With rVV10, we obtain for C7H4F2Se (P2_1/m) (remark: doubtful) a me* of 1.51 mₑ.
Calculations on disilicon hexabromide (R-3) with mTASK yield a me* of 2.48 mₑ.
With rev-vdW-DF2, we obtain for sulphur (C2/c) (+1.5% biaxial strain in the (100) plane) a me* of 0.71 mₑ.
Calculations on Ga4Se3S (Cm) with r2SCAN+D3(BJ) (remark: doubtful) yield a me* of 0.39 mₑ.
With GGA-PBEsol, we obtain for AlZn3ScO6 (R3m) (at 3 GPa) a me* of 0.33 mₑ.
Calculations on β-acetonitrile (C2H3N) (Cmc21) with rVV10 yield a me* of 1.19 mₑ.
With GGA-PBEsol, we obtain for Sc3In2N5 (Immm) a me* of 0.29 mₑ.
With DFT-LDA, we obtain for C12H18Cd2Cl4N6Te2 (P-1) (remark: doubtful) a me* of 4.23 mₑ.
Calculations on C2H8ClNOGe (P-1) with rev-vdW-DF2 yield a me* of 1.14 mₑ.
Calculations on AuCs5O2Se (P4/mmm) with GGA-PBEsol (remark: doubtful) yield a me* of 0.95 mₑ.
With r2SCAN+D3(BJ), we obtain for W3MoS8 (Imm2) (remark: doubtful) a me* of 0.57 mₑ.
Calculations on CsPo (Pbam) with TASK yield a me* of 1.21 mₑ.
With DFT-LDA, we obtain for CdMg3F8 (Cmmm) a me* of 0.54 mₑ.
With HSE, we obtain for Cu2SnS2Se (Cmc21) a me* of 0.10 mₑ.
Calculations on CBr4N2S3 (Pna2_1) (at 1 GPa) with rVV10 (remark: doubtful: two programs disagree under rVV10) yield a me* of 4.93 mₑ.
Calculations on gold trichloride (P2_1/c) (+3% biaxial strain in the (001) plane) with rev-vdW-DF2 yield a me* of 1.82 mₑ.
With GGA-PBEsol, we obtain for GaCsTe2 (Ama2) a me* of 0.66 mₑ.
With r2SCAN+D3(BJ), we obtain for Si8H19AlCl2N2 (P21) (remark: doubtful) a me* of 2.41 mₑ.
With r²SCAN, we obtain for Mg2Cd3S3Te2 (R3m) a me* of 0.19 mₑ.
With r²SCAN, we obtain for beta-Li3TaO4 (C2/c) (+1% uniaxial strain along [001]) (remark: doubtful) a me* of 1.66 mₑ.
Calculations on Ba2RbCsP2 (P-4m2) with AM05 yield a me* of 0.28 mₑ.
With r2SCAN+D3(BJ), we obtain for InSbSSe2 (P3m1) (+0.5% uniaxial strain along [11-20]) a me* of 0.18 mₑ.
Calculations on alpha-tin(II) selenide (+2.25% shear strain between [100] and [001]) with rev-vdW-DF2 yield a me* of 0.16 mₑ.
With GGA-PBEsol, we obtain for LaNa2BiS4 (P-1) (-1% uniaxial strain along [001]) a me* of 0.90 mₑ.
Calculations on CaGe4O9 (C2) (+1% biaxial strain in the (010) plane) with TPSS yield a me* of 0.34 mₑ.
With GGA-PBEsol, we obtain for andalusite (Al2SiO5) (at 4 GPa) a me* of 0.45 mₑ.
With r2SCAN+D3(BJ), we obtain for AgNCO (P2_1/m) (at 1.5 GPa) a me* of 1.54 mₑ.
Calculations on Pb4H6Cl10Si4 (P-1) with GLLB-SC yield a me* of 1.07 mₑ.
With TASK, we obtain for C8H12 (C2/c) a me* of 1.41 mₑ.
With HSE06+D3(BJ), we obtain for C7H5Cl2NO2 (P-1) (on the lattice of C7H5Br2NO2) (remark: doubtful) a me* of 5.25 mₑ.
Experimentally, unstrained Ge (Fd-3m) has an electron mass of 0.08 m_e (smallest effective mass). Calculations on ST12 germanium (-0.5% biaxial strain in the (001) plane) with GGA-PBEsol yield a me* of 0.08 mₑ.
Calculations on PtSSe (P63mc) with r2SCAN+rVV10 yield a me* of 0.25 mₑ.